In4IrSc5 (No. 123) / r2SCAN / lattice constant a: 3.212 Å / lattice constant c: 20.60 Å / density: 6.846 g/cm³ / mean distance to the nearest neighbour: 3.020 Å / shortest distance from In to its first shell of neighbours: 3.112 Å / longest distance from In to its first shell of neighbours: 3.212 Å
Mo6WNb2 (No. 12) / PBEsol / lattice constant a: 13.04 Å / lattice constant b: 4.462 Å / lattice constant c: 5.248 Å / density: 11.04 g/cm³ / mean distance to the nearest neighbour: 2.723 Å / β of the conventional cell: 111.4 °